First-principles data

Compound & Space group & Functional & Surface energy [J/m²] \\
\hline
(011) BaSrSiO$_{4}$ surface & Pnma, #62 & r2SCAN meta-GGA & 0.91 \\